- a-HfO2 (6.7 OH/nm²), reaction [C4H10O3Si]H* + HfCl4 → [C4H10O3Si]HfCl3* + HCl at a full inhibitor layer of butyltrihydroxysilane (bound by Si(nBu)(OH)3 + OH* → SiC4H11O3* + H2O; 4.2 per nm²), less one molecule per cell,, 1.19 nm² cell, gas at 10 Pa: transition-state theory on r2SCAN+rVV10 (remark: not checked against measurements; an unconfirmed saddle; one patch of a glass that a learned potential made; the reference layer relaxed to a lower form; with estimated vibrations) log10 of the net rate per site in s⁻¹, ignoring competing reactions (150 °C) -2.5, log10 of the net rate per site in s⁻¹, ignoring competing reactions (250 °C) 0.6, log10 of the net rate per site in s⁻¹, ignoring competing reactions (350 °C) 2.2
- bare Ru(0001), reaction MoO2(acac)2 → MoO(acac)2* + O* (MoO2(acac)2 = bis(acetylacetonato)dioxomolybdenum), 1.57 nm² cell, gas at 10 Pa: transition-state theory on optB88-vdW//r2SCAN+rVV10 (remark: r2SCAN+rVV10 missed its lab check on sticking probabilities; a bond of the adsorbed molecule is much longer than in the gas; an unconfirmed saddle; other bonds change too; the product can fall back, so it assumes a further step that takes 1 s; with estimated vibrations) log10 of the net rate per site in s⁻¹, ignoring competing reactions (150 °C) 1.4, log10 of the net rate per site in s⁻¹, ignoring competing reactions (250 °C) 1.2, log10 of the net rate per site in s⁻¹, ignoring competing reactions (350 °C) 1.0, log10 of the net rate per site in s⁻¹, ignoring competing reactions (450 °C) 0.9
- SiO2(101) (α-cristobalite, 4.9 single SiOH/nm²), reaction O-H* + Hf(MeCp)2Me(OMe) → O-Hf(MeCp)2(OMe)* + CH4 (Hf(MeCp)2Me(OMe) = methoxo(methyl)bis(methylcyclopentadienyl)hafnium), 1.63 nm² cell, gas at 10 Pa: transition-state theory on optB88-vdW//r2SCAN+rVV10 (remark: r2SCAN+rVV10 missed its lab check on sticking probabilities; an upper limit; with estimated vibrations) log10 of the net rate per site in s⁻¹, ignoring competing reactions (150 °C) -0.3, log10 of the net rate per site in s⁻¹, ignoring competing reactions (250 °C) -1.1, log10 of the net rate per site in s⁻¹, ignoring competing reactions (350 °C) -1.7, log10 of the net rate per site in s⁻¹, ignoring competing reactions (450 °C) -2.1
- bare TiN(100), reaction RuCpEt(CO)2 → Ru(C5H5)Et(CO)* + CO* (RuCpEt(CO)2 = dicarbonyl(cyclopentadienyl)(ethyl)ruthenium) at a full inhibitor layer of bis(dimethylamino)dimethylsilane (bound by SiMe2(NMe2)2 → SiC4H12N* + C2H6N*; 1.1 per nm²), less one molecule per cell,, 1.78 nm² cell, gas at 10 Pa: transition-state theory on rev-vdW-DF2//r2SCAN+rVV10 (remark: not checked against measurements; an unconfirmed saddle; other bonds change too; the product can fall back, so it assumes a further step that takes 1 s; with estimated vibrations) log10 of the net rate per site in s⁻¹, ignoring competing reactions (150 °C) -7.3, log10 of the net rate per site in s⁻¹, ignoring competing reactions (250 °C) -9.0, log10 of the net rate per site in s⁻¹, ignoring competing reactions (350 °C) -10.2
- bare Mo(110), reaction Mo(CO)6 → Mo(CO)6* (between the inhibitors) at a full inhibitor layer of iodoethane (bound by EtI → C2H5* + I*; 2.6 per nm²), less one molecule per cell,, 1.54 nm² cell, gas at 10 Pa: transition-state theory on rev-vdW-DF2//r2SCAN+rVV10 (remark: not checked against measurements; from a constrained structure, not a true saddle; the inhibitors move aside, over an unknown barrier; the top is only an upper limit; the top may be a constrained point on the way into the layer; with estimated vibrations) log10 of the net rate per site in s⁻¹, ignoring competing reactions (150 °C) 4.2, log10 of the net rate per site in s⁻¹, ignoring competing reactions (250 °C) 4.2, log10 of the net rate per site in s⁻¹, ignoring competing reactions (350 °C) 4.1
- clean copper (110) surface, reaction HfCl4 → HfCl3* + Cl* at a full inhibitor layer of aniline (bound by aniline → C6H6N* + ½ H2; 3.7 per nm²), 1.08 nm² cell, gas at 10 Pa: transition-state theory on optB88-vdW//r2SCAN+rVV10 (remark: not checked against measurements; from a constrained structure, not a true saddle; the inhibitors move aside, over an unknown barrier; the product can fall back, so it assumes a further step that takes 1 s; with estimated vibrations) log10 of the net rate per site in s⁻¹, ignoring competing reactions (150 °C) -7.0, log10 of the net rate per site in s⁻¹, ignoring competing reactions (250 °C) -8.1, log10 of the net rate per site in s⁻¹, ignoring competing reactions (350 °C) -8.7
- bare W(110), reaction C6H13F3NSi* → C3H4F3* + C3H9NSi* at a full inhibitor layer of (dimethylamino)dimethyl(3,3,3-trifluoropropyl)silane (bound by SiMe2(C2H4CF3)(NMe2) → SiC6H13NF3* + CH3*; 1.3 per nm²), 1.48 nm² cell: transition-state theory on rev-vdW-DF2//r2SCAN+rVV10 (remark: r2SCAN+rVV10 missed its lab check on layers' densities and losses; faster ways of decomposing weren't searched; the product can fall back, so it assumes a further step that takes 1 s; the products may lie far above their lowest places; with estimated vibrations) log10 of the net rate per site in s⁻¹, ignoring competing reactions (150 °C) -1.0, log10 of the net rate per site in s⁻¹, ignoring competing reactions (250 °C) -0.8, log10 of the net rate per site in s⁻¹, ignoring competing reactions (350 °C) -0.7, log10 of the net rate per site in s⁻¹, ignoring competing reactions (450 °C) -0.7
- Si0.5Ge0.5(100)-(2×1):H (1 H per dimer atom), reaction PH2(tBu) → PH2* + tBu* (opening one of the surface's Si-Ge bonds; PH2(tBu) = (tert-butyl)phosphine), 1.22 nm² cell, gas at 10 Pa: transition-state theory on rev-vdW-DF2//r2SCAN+rVV10 (remark: this method missed its lab check on sticking probabilities; a lower path may exist; one random arrangement of the alloy; with estimated vibrations) log10 of the net rate per site in s⁻¹, ignoring competing reactions (150 °C) -20.8, log10 of the net rate per site in s⁻¹, ignoring competing reactions (250 °C) -16.8, log10 of the net rate per site in s⁻¹, ignoring competing reactions (350 °C) -14.1, log10 of the net rate per site in s⁻¹, ignoring competing reactions (450 °C) -12.6
- hydroxylated ZrO2(-111) in the monoclinic phase, with 4.5 bridging OH/nm², reaction O-H* + Zr(NMe2)4 → O-Zr(NMe2)3* + HNMe2 (Zr(NMe2)4 = tetrakis(dimethylamido)zirconium) at a full inhibitor layer of aniline (bound by aniline + OH* → C6H6N* + H2O; 2.3 per nm²), less one molecule per cell,, 1.33 nm² cell, gas at 10 Pa: transition-state theory on ωB97M-V//r2SCAN+rVV10 (remark: not checked against measurements; other bonds change too; with estimated vibrations) log10 of the net rate per site in s⁻¹, ignoring competing reactions (150 °C) 4.2, log10 of the net rate per site in s⁻¹, ignoring competing reactions (250 °C) 4.1, log10 of the net rate per site in s⁻¹, ignoring competing reactions (350 °C) 4.1
- amorphous MoO3 with 4.1 OH per nm² (a model of molybdenum's native oxide), carrying the product of Ru(PhEt)(Et-chd) → Ru(PhEt)* + Et-chd, reaction Ru(PhEt)* + H2 → RuH(PhEt)* + H* (with that H on an atom that held the fragment), 1.46 nm² cell, gas at 10 Pa: transition-state theory on rev-vdW-DF2//r2SCAN+rVV10 (remark: not checked against measurements; a lower path may exist; a structure isn't fully relaxed; from a constrained structure, not a true saddle; includes a rearrangement of the surface; its electronic state is in doubt; one patch of a glass that a learned potential made; the precursor's own reaction is doubtful; the product can fall back, so it assumes a further step that takes 1 s; with estimated vibrations) log10 of the net rate per site in s⁻¹, ignoring competing reactions (150 °C) -12.0, log10 of the net rate per site in s⁻¹, ignoring competing reactions (250 °C) -11.7, log10 of the net rate per site in s⁻¹, ignoring competing reactions (350 °C) -11.4, log10 of the net rate per site in s⁻¹, ignoring competing reactions (450 °C) -11.3
- wurtzite CoO(0001) with 5.7 bridging OH per nm² (a model of cobalt's native oxide), reaction O-[C3H9Si]* + Hf(NMe2)4 → O-Hf(NMe2)3* + [C3H9Si]NMe2 (Hf(NMe2)4 = tetrakis(dimethylamido)hafnium) at a full inhibitor layer of (dimethylamino)trimethylsilane (bound by SiMe3(NMe2) + H* → SiC3H9* + C2H7N; 2.8 per nm²), less one molecule per cell,, 1.40 nm² cell, gas at 10 Pa: transition-state theory on rev-vdW-DF2//r2SCAN+rVV10 (remark: not checked against measurements; this method nearly closes the oxide's gap; with estimated vibrations) log10 of the net rate per site in s⁻¹, ignoring competing reactions (150 °C) -13.9, log10 of the net rate per site in s⁻¹, ignoring competing reactions (250 °C) -12.7, log10 of the net rate per site in s⁻¹, ignoring competing reactions (350 °C) -11.8
- Cl- and NH-capped β-Si3N4(0001) (6.0 and 6.0 sites/nm², respectively), reaction Ru(dmbd)(CO)3 → Ru(dmbd)(CO)2* + CO (Ru(dmbd)(CO)3 = tricarbonyl(2,3-dimethylbutadiene)ruthenium), 1.50 nm² cell, gas at 10 Pa: transition-state theory on HSE06-D3(BJ)//r2SCAN+rVV10 (remark: r2SCAN+rVV10 missed its lab check on sticking probabilities) log10 of the net rate per site in s⁻¹, ignoring competing reactions (150 °C) -14.5, log10 of the net rate per site in s⁻¹, ignoring competing reactions (250 °C) -11.8, log10 of the net rate per site in s⁻¹, ignoring competing reactions (350 °C) -9.9, log10 of the net rate per site in s⁻¹, ignoring competing reactions (450 °C) -8.6